Computed values

crystal, space group, system, method, result, measured
hexagonal Y2O3, "P-3m1, trigonal", -, HSE06+BSE, index of refraction at 589 nm (excitons included) 2.186, Y2O3 (Ia-3): refractive index = 1.9 (infrared)
Li2Ca2PAs, P-6m2, -, MACE-MPA-0 (machine-learned potential), lowest zone-center optical phonon frequency (negative if imaginary) 47.34 1/cm, -
orthorhombic Al3InP4, "Amm2, orthorhombic", under 3 GPa pressure, r²SCAN, "lowest zone-center optical phonon frequency (negative if imaginary) 68.38 1/cm; lattice thermal conductivity at 300 K, averaged over x, y and z 37.97 W/mK; lattice thermal conductivity (κxx + κyy + κzz)/3 at 300 K with one isotope per element 38.05 W/mK", -
cubic NiIrV6, "Pm-3, cubic", -, rev-vdW-DF2, mean atomic volume 13 Å³ per atom, -